{"formula": "GaBP2", "sg": "Cm", "xc": "r²SCAN", "mean electronic relative permittivity": 9.725, "long-wavelength refractive index (mean over directions)": 3.119}
{"formula": "CuAlGaS3Br", "sg": "Cm", "case": "+4.5% shear strain between [001] and [010]", "xc": "GGA-PBEsol", "remark": "doubtful", "mean electronic relative permittivity": 6.231, "long-wavelength refractive index (mean over directions)": 2.496}
{"formula": "CdPbSnS3", "sg": "Pmn21", "xc": "HLE16", "mean electronic relative permittivity": 9.257, "long-wavelength refractive index (mean over directions)": 3.042}
{"formula": "SrTaF7", "sg": "P21/m", "xc": "r²SCAN", "mean electronic relative permittivity": 2.392, "long-wavelength refractive index (mean over directions)": 1.546}
{"formula": "BaCa2Br6", "sg": "P-31m", "xc": "r²SCAN+D4", "mean electronic relative permittivity": 2.887, "long-wavelength refractive index (mean over directions)": 1.699, "birefringence (extraordinary less ordinary index)": -0.018}
{"formula": "InCdBiBr2Cl4", "sg": "C2", "xc": "GGA-PBEsol", "mean electronic relative permittivity": 4.336, "long-wavelength refractive index (mean over directions)": 2.082}
{"formula": "Fr4Au4Se3S", "sg": "Imm2", "case": "at 1.5 GPa", "xc": "r²SCAN", "mean electronic relative permittivity": 4.609, "long-wavelength refractive index (mean over directions)": 2.147}
{"formula": "Y2SeS2", "sg": "C2/m", "xc": "r²SCAN", "mean electronic relative permittivity": 5.693, "long-wavelength refractive index (mean over directions)": 2.386}
{"formula": "K4SeTe", "sg": "R-3m", "xc": "HLE16", "mean electronic relative permittivity": 2.694, "long-wavelength refractive index (mean over directions)": 1.641}
{"formula": "wurtzite BP", "sg": "P63mc", "expt.": "BP (F-43m): electronic permittivity = 7.8 (300 K)", "xc": "r²SCAN", "mean electronic relative permittivity": 8.677}
{"formula": "InGa2Al3P6", "sg": "P3m1", "xc": "r²SCAN+D3(BJ)-ATM", "mean electronic relative permittivity": 8.293, "long-wavelength refractive index (mean over directions)": 2.880}
{"formula": "ordered Cs0.75Rb0.25O", "sg": "C2", "xc": "GAM", "mean electronic relative permittivity": 3.134, "long-wavelength refractive index (mean over directions)": 1.770}
{"formula": "CuAl3P2Se2", "sg": "P-4m2", "case": "+2% biaxial strain in the (001) plane", "xc": "GGA-PBEsol", "remark": "doubtful", "mean electronic relative permittivity": 8.399, "long-wavelength refractive index (mean over directions)": 2.898}
{"formula": "CaGa2SiN4", "sg": "I-42m", "xc": "r²SCAN", "mean electronic relative permittivity": 5.341, "long-wavelength refractive index (mean over directions)": 2.311, "birefringence (extraordinary less ordinary index)": -0.053}
{"formula": "MgGeAs2", "sg": "I-42d", "xc": "GGA-PBEsol", "remark": "doubtful", "mean electronic relative permittivity": 12.25, "long-wavelength refractive index (mean over directions)": 3.500}
{"formula": "K2PbSnSb2", "sg": "P3m1", "xc": "GGA-PBEsol", "remark": "doubtful", "mean electronic relative permittivity": 13.48, "long-wavelength refractive index (mean over directions)": 3.672}